DFT results

| compound | space group | system | functional | result |
|---|---|---|---|---|
| Cd$_6$S$_3$Se$_2$Te | P4/mmm | - | DFT (PBE) | volume 23 Å³/atom |
| CdGeN2 | R3m | +2% biaxial strain in the (0001) plane, other dimensions held | DFT (PBE) | density of states within about 0.2 eV of the Fermi level 0.146 states/eV per atom; energy relative to the unstrained cell 7.795 meV/atom; mean in-plane stress, positive in tension 4.372 GPa |